Computed values

compound, space group, theory, "E_mix (ref. ZnSnO₃ and ZnHfO₃, both R3̄) [meV/atom]"
rhombohedral Zn₂HfSnO₆, R3, HSE06 hybrid DFT, 19.53